Computed values

Task: estimate the RPBE+SOC result for a sheet of NbSSe (+1.5% uniaxial strain in its plane, at right angles to a shortest lattice vector) (remark: doubtful).
Answer: work function 5.54 eV

Task: estimate the rVV10 result for a two-dimensional structure of HfZrBi2Br2.
Answer: work function 4.43 eV